DFT results

formula, symmetry, case, functional, remark, E_f [eV]
tetragonal TiV₂Sn, "P4₂/mmc, tetragonal", "neutral vanadium-on-Ti antisite defect, 32-atom cell, μ_i = μ_i(pure element)", DFT-PBEsol, -, 0.17
tetragonal Ti₁₂AgZn₃, "P4/mmm, tetragonal", "neutral vacancy on the Zn sublattice (VZn) (site 2 of 2), 32-atom cell, μ_i = μ_i(pure element)", DFT-r2SCAN, -, 3.54
Mo5RuIrAl, Pmm2, "neutral Mo-on-Ru antisite, 32-atom cell, from the pure elements", r2SCAN+SOC, doubtful: it includes the strain energy of another functional's geometry, 0.01
orthorhombic W₃MoGeSi₇, "Imm2, orthorhombic", "neutral vacancy on the W sublattice (VW) (next to 2 Ge and 8 Si), 36-atom cell, μ_i = μ_i(pure element)", r2SCAN+SOC, doubtful: it includes the strain energy of another functional's geometry, 2.90
TiNb5Mo6, Immm, "neutral Mo vacancy (next to 6 Nb and 2 Ti), 24-atom cell, from the pure elements", DFT-HSE06, doubtful: it includes the strain energy of another functional's geometry, 3.10
orthorhombic NaPdPS₄, "Fmmm, orthorhombic", "neutral Pd self-interstitial (Pdᵢ), 28-atom cell, μ_i = μ_i(pure element)", WC, doubtful: it includes the strain energy of another functional's geometry, 0.96
tetragonal Ba₂RhPdGa, "P4/nmm, tetragonal", "neutral Pd-on-Ga antisite defect (PdGa), 30-atom cell, μ_i = μ_i(pure element)", DFT-PBEsol, -, 1.45
BaSi2, P6/mmm, "neutral Ba interstitial, 36-atom cell, Ba-rich", DFT-HSE06, doubtful: it includes the strain energy of another functional's geometry, 3.02
orthorhombic In₂Al₂NP₃, "Pmm2, orthorhombic", "neutral In-on-Al antisite defect (InAl), 32-atom cell, μ_i = μ_i(pure element)", DFT-HSE06, doubtful: it includes the strain energy of another functional's geometry, 1.30
tetragonal Y₂Au₃Al₄Sn, "P4̄m2, tetragonal", "neutral vacancy on the Al sublattice (VAl) (site 1 of 3), 40-atom cell, μ_i = μ_i(pure element)", DFT-r2SCAN, -, 2.31
K2TaSnO6, Fm-3m, "neutral O vacancy, 30-atom cell, from the pure elements", DFT-r2SCAN, doubtful: it includes the strain energy of another functional's geometry, -0.04
monoclinic Co₃C₂Se₂O₁₀, "C2/m, monoclinic", "neutral Co-on-Se antisite defect (CoSe), 34-atom cell, μ_i = μ_i(pure element)", DFT-PBEsol, -, 0.28
orthorhombic Ag₃NbSe₂Te₂, "Cmm2, orthorhombic", "neutral Nb-on-Te antisite defect (NbTe), 32-atom cell, μ_i = μ_i(pure element)", DFT-PBEsol, -, 5.44
hexagonal TaNi₃, "P6₃/mmc, hexagonal", "neutral vacancy on the Ni sublattice (VNi), 24-atom simulation cell, Ni-rich chemical potentials", r2SCAN+rVV10, -, 2.06
AlB2-type BaGa2, P6/mmm, "neutral H interstitial, 24-atom cell, Ba-rich", r2SCAN+SOC, -, -0.31
Hf2Pt2InBi, I-42d, "neutral Bi-on-Pt antisite, 24-atom cell, from the pure elements", DFT-r2SCAN, -, 6.43
monoclinic PdHF₆, "C2/m, monoclinic", "neutral vacancy on the F sublattice (VF) (2-fold site), 32-atom cell, μ_i = μ_i(pure element)", HSE06+D3(BJ), doubtful: it includes the strain energy of another functional's geometry, 1.41
SnBiSbTe4, -, "neutral Te-on-Sb antisite in a sheet, 28-atom cell, from the pure elements", DFT (LDA), doubtful: it includes the strain energy of another functional's geometry, 1.12
orthorhombic Hf₃Pd₄Bi₂Sb₂, "Fmm2, orthorhombic", "neutral vacancy on the Pd sublattice (VPd), 33-atom cell, μ_i = μ_i(pure element)", DFT-PBEsol, -, 1.94
hexagonal Zn₄Al₃, "P6₃/m, hexagonal", "neutral vacancy on the Zn sublattice (VZn) (next to 3 Al and 9 Zn), 28-atom simulation cell, Al-rich chemical potentials", MS-PBEl, doubtful: it includes the strain energy of another functional's geometry, 0.22
tetragonal PdNi₅Se₈, "I4̄m2, tetragonal", "neutral vacancy on the Ni sublattice (VNi) (6-fold site), 28-atom cell, μ_i = μ_i(pure element)", OFR2, doubtful: it includes the strain energy of another functional's geometry, 1.95
tetragonal Zr₄NiGe, "I422, tetragonal", "neutral interstitial C (Cᵢ), 24-atom cell, μ_i = μ_i(pure element)", TM, doubtful: it includes the strain energy of another functional's geometry, -0.37
rhombohedral NbWTi₂C₄, "R3̄m, rhombohedral", "neutral vacancy on the W sublattice (VW), 32-atom cell, μ_i = μ_i(pure element)", DFT-r2SCAN, -, 3.57
ZrTeS₄, -, "neutral Zr-on-Te antisite defect (ZrTe) in a sheet, 36-atom cell, μ_i = μ_i(pure element)", r2SCAN+D3(BJ), -, -5.64
orthorhombic Ag₂FeGeSe₄, "Pmn2₁, orthorhombic", "neutral vacancy on the Se sublattice (VSe) (site 3 of 3), 32-atom cell, μ_i = μ_i(pure element)", TM, doubtful: it includes the strain energy of another functional's geometry, 1.77
orthorhombic Cs₂Sb, "Pnma, orthorhombic", "neutral vacancy on the Cs sublattice (VCs) (11-fold site), 48-atom simulation cell, Cs-rich chemical potentials", DFT (LDA), doubtful: it includes the strain energy of another functional's geometry, 1.23
trigonal Pt₃TeSSe₄, "P3, trigonal", "neutral Te-on-Se antisite defect (TeSe) (site 2 of 2), 27-atom cell, μ_i = μ_i(pure element)", MACE-MPA-0 (machine-learned potential), doubtful: it includes the strain energy of another functional's geometry, 0.14
monoclinic K₂CaSn₂S₄, "C2/m, monoclinic", "neutral Ca self-interstitial (Caᵢ), 27-atom cell, μ_i = μ_i(pure element)", r2SCAN+rVV10, doubtful: it includes the strain energy of another functional's geometry, -1.71
NbWMo2Se8, Imm2, "neutral Se vacancy (site 1 of 4), 24-atom cell, from the pure elements", r2SCAN+rVV10, "doubtful: the cells may differ in a second way, such as a distortion that only some of them made, so their differences needn't come from the stated change", 2.68
rhombohedral In₄Ga₂AlP₇, "R3m, rhombohedral", "neutral vacancy on the In sublattice (VIn) (site 4 of 4), 42-atom cell, μ_i = μ_i(pure element)", MACE-MPA-0 (machine-learned potential), -, 3.01
InGa7Se4S4, Pm, "neutral S vacancy (site 2 of 4), 32-atom cell, from the pure elements", HSE06+D3(BJ), doubtful: it includes the strain energy of another functional's geometry, 3.78
orthorhombic GeSi₁₅, "Amm2, orthorhombic", "neutral vacancy on the Si sublattice (VSi) (site 3 of 11), 32-atom simulation cell, Si-rich chemical potentials", SevenNet-0 (machine-learned potential), -, 2.30